CrPO4 [Imma] by hybrid DFT (HSE06) → computed minimum direct band gap 4.48 eV
monoclinic NaAg₂GaF₈ [C2/m] by hybrid DFT (HSE06) → computed minimum direct band gap 2.86 eV
Fr2CuF6 [I4/mmm] by hybrid DFT (HSE06) → computed minimum direct band gap 2.03 eV, computed energy gap including spin-orbit interaction 2.04 eV
KAcCu2H6 [C2/c] by hybrid DFT (HSE06) → computed minimum direct band gap 2.15 eV, computed energy gap including spin-orbit interaction 2.15 eV, computed direct band gap with SOC 2.15 eV